{"compound": "ordered Hg₀.₅Cd₀.₅Se (112̄0) surface", "space_group": "No. 156", "system": "d_slab = 8.8 Å", "method": "DFT (PBE)", "mean NN distance [Å]": 2.637, "film thickness (nucleus to nucleus) [Å]": 7.024, "minimum interatomic distance [Å]": 2.607}
{"compound": "PdPt3", "space_group": "Pm-3m", "system": "(111) surface, 11.4 Å film", "method": "DFT (PBE)", "mean NN distance [Å]": 2.784, "film thickness (nucleus to nucleus) [Å]": 9.284, "minimum interatomic distance [Å]": 2.778}
{"compound": "Lu1 Ni2 Sb2 Sc1 (112̄0) surface", "space_group": "No. 160", "system": "d_slab = 4.3 Å", "method": "DFT (PBEsol)", "mean NN distance [Å]": 2.461, "film thickness (nucleus to nucleus) [Å]": 2.352, "minimum interatomic distance [Å]": 2.329}
{"compound": "PbGeSi4", "space_group": "P3m1", "system": "(11-20) surface, 4.1 Å film", "method": "DFT (PBE)", "mean NN distance [Å]": 2.419, "film thickness (nucleus to nucleus) [Å]": 3.350, "minimum interatomic distance [Å]": 2.307}
{"compound": "Ge1 N4 Sn2 (010) surface", "space_group": "No. 11", "system": "d_slab = 8.3 Å", "method": "r2SCAN meta-GGA", "mean NN distance [Å]": 1.898, "film thickness (nucleus to nucleus) [Å]": 7.257, "minimum interatomic distance [Å]": 1.734}
{"compound": "Cd1 Mg2 O3 (101̄0) surface", "space_group": "No. 164", "system": "d_slab = 5.3 Å", "method": "DFT-LDA", "mean NN distance [Å]": 1.945, "film thickness (nucleus to nucleus) [Å]": 3.991, "minimum interatomic distance [Å]": 1.855}
{"compound": "fcc Pd (311) surface", "system": "d_slab = 10.5 Å", "method": "DFT (PBEsol)", "mean NN distance [Å]": 2.681, "film thickness (nucleus to nucleus) [Å]": 9.128, "minimum interatomic distance [Å]": 2.654}
{"compound": "S4 Sn1 Ti1 (110) surface", "space_group": "No. 74", "system": "d_slab = 5.1 Å", "method": "DFT (PBE)", "mean NN distance [Å]": 2.366, "film thickness (nucleus to nucleus) [Å]": 3.386, "minimum interatomic distance [Å]": 2.269}
{"compound": "delta1-MoN (112̄0) surface", "system": "d_slab = 10.0 Å", "method": "DFT (PBEsol)", "mean NN distance [Å]": 2.117, "film thickness (nucleus to nucleus) [Å]": 8.404, "minimum interatomic distance [Å]": 2.061}
{"compound": "Hf1 Se12 Sn3 Zr2", "system": "atomically thin sheet", "method": "DFT (PBE)", "mean NN distance [Å]": 2.709, "thickness excluding van der Waals radii [Å]": 3.207, "lattice parameter a [Å]": 7.749, "length of lattice vector b [Å]": 10.17, "mean Hf–neighbor distance (6 nearest neighbors) [Å]": 2.701, "mean Zr–neighbor distance (6 nearest neighbors) [Å]": 2.720}
{"compound": "ordered Ge₀.₅SiSn₀.₅C (100) surface", "space_group": "No. 44", "system": "d_slab = 6.2 Å", "method": "DFT (PBEsol)", "mean NN distance [Å]": 1.991, "film thickness (nucleus to nucleus) [Å]": 5.117, "minimum interatomic distance [Å]": 1.770}
{"compound": "Ge1 Ni1 Pd1 Si1", "system": "film with its surfaces parallel to the (100) planes, thickness: approx. 8 Å, indexing: ordered cell, substitution: Ta for outermost Ge", "method": "DFT (PBE)", "mean NN distance [Å]": 2.384, "thickness excluding van der Waals radii [Å]": 6.926, "separation between a replacement atom and the closest atom in the rest of the thin film [Å]": 2.506}
{"compound": "SrBiS2F", "space_group": "P4/nmm", "system": "sheet, 1 layer", "method": "r2SCAN+D3(BJ)", "mean NN distance [Å]": 2.548, "thickness excluding van der Waals radii [Å]": 10.76, "lattice parameter a [Å]": 4.020}
{"compound": "ordered Sb₂S₁.₅Te₁.₅", "space_group": "No. 8", "system": "atomically thin sheet, 3 ML", "method": "PBE+D3(BJ)", "mean NN distance [Å]": 2.805, "thickness excluding van der Waals radii [Å]": 26.57, "average layer-to-layer distance [Å]": 9.667}
{"compound": "orthorhombic FeTe₂ (010) surface", "system": "d_slab = 9.2 Å", "method": "DFT (PBEsol)", "mean NN distance [Å]": 2.495, "film thickness (nucleus to nucleus) [Å]": 8.245, "minimum interatomic distance [Å]": 2.452}
{"compound": "C2 Si1 W1 (112̄0) surface", "space_group": "No. 160", "system": "d_slab = 4.6 Å", "method": "DFT (PBEsol)", "mean NN distance [Å]": 1.867, "film thickness (nucleus to nucleus) [Å]": 3.261, "minimum interatomic distance [Å]": 1.801}